DFT results

zinc-blende cadmium(II) telluride, phosphorus replacing tellurium complexed with arsenic replacing tellurium, C1 geometry, q = +2; HSE06 at r2SCAN's lattice (remark: the defect has a further local mode, which wasn't calculated); defect bond length d_P-As from a single-k-point calculation in the 64-site supercell: 2.331 Å